First-principles data

Pd5B2 (C2/c), T = 300 K by r2SCAN (remark: metallic, and in good metals electrons carry most of the heat; the lattice part leaves out scattering by electrons, so may be too high) => electronic thermal conductivity LσT at 300 K (Wiedemann–Franz) 38 W/mK, phonon thermal conductivity (κph) 2.8 W/mK, lattice thermal conductivity κ_pure of isotopically pure material 2.8 W/mK, lattice thermal conductivity of a polycrystal with 100 nm grains 2.3 W/mK, lattice contribution to the thermal diffusivity 0.93 mm²/s, volumetric specific heat at constant volume 2.98 MJ/(m³ K), heat-capacity-weighted relative anharmonic linewidth (% of phonon frequency) 3.4
ScNiSi (Pnma) by r2SCAN => TCR at 300 K 0.38 % per K, ρ(77 K) 4.7 μΩ cm, 300 K resistivity of a 8 nm line along the most conductive of the three axes 29 μΩ cm, 300 K current-weighted mean free path of conduction electrons 5.3 nm, Drude scattering time τ at 300 K 12 fs, electronic thermal conductivity LσT at 300 K (Wiedemann–Franz) 20 W/mK
UO2F2 (uranium difluoride dioxide) (R-3m) by r2SCAN+rVV10 => nearest-neighbour bond length d(U–O) 1.75 angstrom, nearest-neighbour bond length d(U–F) 2.43 angstrom
perovskite calcium hafnium oxide, T = 600 K by r2SCAN => κL along a in a single 100 nm grain 2.1 W/mK, intragranular κ_lat along the b axis (grain size 100 nm) 2.4 W/mK, lattice contribution to the thermal conductivity along c within one grain of size 100 nm 2.3 W/mK